DFT-PBE gives tetragonal NbCo2Al (P4/mmm) a density of states within about 0.2 eV of the Fermi level of 0.712 states/eV per atom and a mean Fermi velocity of 3.896 10⁵ m/s. PW91 predicts that niobium (under uniaxial strain of -1% in the [110] direction) has a density of states within about 0.2 eV of the Fermi level of 1.533 states/eV per atom and a mean Fermi velocity of 5.553 10⁵ m/s.